Computed values

1. LaPdGa [Pnma], neutral La vacancy, La-rich: r2SCAN unrelaxed formation energy 3.18 eV, change of net moment 0.0 μB